Simulation summary

At the PBE+U level, Na3Tl3CoO4 (P6_3mc) shows a lattice constant a of 7.955 Å and a lattice constant c of 7.068 Å.

At the PBE level, W2CoNiSi8 (P2/m) shows a density of states within about 0.4 eV of the Fermi level of 0.286 states/eV per atom.

At the EAM (force field) level, Fe2PtPd (Pmmm) (remark: without LO-TO splitting) shows a top optical phonon of 244 cm⁻¹.

At the AM05 level, Cu3Au-type Pt3In shows a density of states within about 0.2 eV of the Fermi level of 0.739 states/eV per atom and a mean Fermi velocity of 3.899 10⁵ m/s.

At the PBE level, TlKPb2I6 (P4/mmm) shows a calculated band gap of 1.38 eV.

At the RPBE level, a freestanding sheet of V2S2SeTe shows a net moment of 0.29 μB per atom.

According to rev-vdW-DF2, CrVAs2Cl2 (P-6m2) has a density of states within about 0.4 eV of the Fermi level of 0.550 states/eV per atom, a spin polarisation near the Fermi level of 27.07 % and a largest spin moment on one atom of 0.706 μB.

According to PBE, Fe2CoPt (Pmm2) (+1.6% biaxial strain in the (001) plane) has a calculated band gap of 0.00 eV.